At the PET-OMAD-S (machine-learned potential) level, cubic AgPdSrBa in F-43m (remark: without LO-TO splitting) shows a highest-frequency Γ mode without LO–TO splitting of 108 cm⁻¹.

According to PET-OMat-S (machine-learned potential), monoclinic BaAs2P in C2/m (remark: without LO-TO splitting) has a highest-frequency Γ mode without LO–TO splitting of 408 cm⁻¹.

At the PBEsol level, CaYPt4In2 in P-6m2 (remark: without LO-TO splitting) shows a highest-frequency Γ mode without LO–TO splitting of 222 cm⁻¹.

According to PBEsol, tetragonal Zn3Cu2Ta in P4/mmm (remark: without LO-TO splitting) has a highest-frequency Γ mode without LO–TO splitting of 224 cm⁻¹.

At the PET-OMAD-S (machine-learned potential) level, rhombohedral Ti3VC3N in R3m (remark: without LO-TO splitting) shows a highest-frequency Γ mode without LO–TO splitting of 718 cm⁻¹.

According to SevenNet-0 (machine-learned potential), monoclinic MgSbSe2Br in C2/m (remark: without LO-TO splitting) has a highest-frequency Γ mode without LO–TO splitting of 225 cm⁻¹.

At the PBEsol level, monoclinic AlCu4WTi2 in P21/m (remark: without LO-TO splitting) shows a highest-frequency Γ mode without LO–TO splitting of 333 cm⁻¹.

According to MACE-MPA-0 (machine-learned potential), monoclinic Ni2Co2Ru3 in Cm (remark: without LO-TO splitting) has a highest-frequency Γ mode without LO–TO splitting of 220 cm⁻¹.

At the PBEsol level, tetragonal Zn8Hf in I4/mmm (remark: without LO-TO splitting) shows a highest-frequency Γ mode without LO–TO splitting of 194 cm⁻¹.

According to PBEsol, monoclinic GaAg2S3 in Cc (remark: without LO-TO splitting) has a highest-frequency Γ mode without LO–TO splitting of 345 cm⁻¹.

At the PBEsol level, tetragonal Al4CuCoRu2 in P4mm (remark: without LO-TO splitting) shows a highest-frequency Γ mode without LO–TO splitting of 384 cm⁻¹.

According to PET-MAD-S 1.6 (machine-learned potential), orthorhombic HgMgTe2 in Pmn21 (remark: without LO-TO splitting) has a highest-frequency Γ mode without LO–TO splitting of 265 cm⁻¹.